Computed values

Ta in an interstitial position in m-HfO2 (total spin moment of 1 μB in the +4 charge state and 0 μB in the +3 charge state) was studied in r2SCAN + one-dimensional multiphonon theory with HSE06 coupling (remark: the spin is unsure; other routes probably dominate; such values missed their lab check badly, and real capture can be far faster), where its direct multiphonon electron capture cross-section at 300 K, charge state +4 equals 2.2e-20 cm².